DFT results

According to rev-vdW-DF2, the reaction Al(N(CH3)2)Cl2* → Al(N(CH3)2)Cl* + Cl* on Al/Ni-terminated NiAl(110) (remark: this method missed its lab check) has an activation barrier from the adsorbed reactant of 0.38 eV and an energy of the transition state relative to the gas-phase reactant of -1.80 eV.
At the harmonic transition-state theory on optB88-vdW//rev-vdW-DF2 level, the O-transfer step from adsorbed CF3C(O)O to the Ru(0001) surface, CF3C(O)O* → CF3CO* + O* (remark: the same calculation in rev-vdW-DF2 missed its lab check on barriers) shows a log10 of the forward rate constant in s⁻¹ (200 °C) of 5.1, a log10 of the forward rate constant in s⁻¹ (300 °C) of 6.4, a log10 of the forward rate constant in s⁻¹ (400 °C) of 7.4 and a log10 of the backward rate constant in s⁻¹ (300 °C, per site at unit coverages) of 2.5.